[BEEF-vdW] tetragonal Ni8Ge [#139], v(Ni)⁰ center (next to 1 Ge and 11 Ni), 27-atom cell: N(E) within ~0.4 eV of E_F = 1.437 states/eV per atom, net μ_spin per cell = 7.141 μB, maximum atom-resolved spin moment = 0.419 μB
[r2SCAN meta-GGA] ZrTa5Ru8Ga2 [P2/m]: mean separation ⟨d⟩ between zirconium and its 8 closest neighbors = 2.743 Å, mean separation ⟨d⟩ between tantalum and its 8 closest neighbors = 2.710 Å
[vdW-DF] Ru2Ge3 [P-4c2], Ag substituting for Ru (site 1 of 3), 1 in 16 (remark: doubtful: it includes the strain energy of another functional's geometry): substitution energy = 2.85 eV
[r2SCAN+rVV10] monoclinic Ti2VO5 [#15], Pb(Ti) center, 1 in 8 (remark: doubtful: it includes the strain energy of another functional's geometry): substitution energy = 6.01 eV
[HSE06 hybrid DFT] tetragonal Mo4Cr5 [#139]: N(E) within ~0.4 eV of E_F = 0.481 states/eV per atom
[DFT (PBEsol)] monoclinic Hf4Nb2Al3C3 [#15], H(i)⁰ center, 24-atom cell, from the pure elements: E_f = -0.61 eV
[AM05] tetragonal NiCu2Al4 [#139], Al(Ni)⁰ center, 28-atom cell, from the pure elements (remark: doubtful: it includes the strain energy of another functional's geometry): E_f = 2.41 eV
[mBEEF] Sn2TiO4 [P42/mbc] (remark: doubtful: it includes the strain energy of another functional's geometry): formation enthalpy = -2.21 eV/atom
[GAM] tetragonal LiCd2GaS4 [#121], v(Ga)⁰ center, 32-atom cell, from the pure elements: E_f = 6.17 eV
[HSE06 hybrid DFT] ZrSe3 [P21/m], Mo substituting for Zr, 1 in 12 (remark: doubtful): net μ_spin per cell = 2 μB
[HSE06 hybrid DFT] Y2Co2Ga [P4/mbm], neutral Ga vacancy, 30-atom cell, from the pure elements (remark: doubtful: it includes the strain energy of another functional's geometry): E_f = 2.15 eV
[r2SCAN meta-GGA] tetragonal Ba2GaAl4Si3 [#115], v(Al)⁰ center (site 3 of 3), 40-atom cell, from the pure elements (remark: doubtful): E_f = 0.62 eV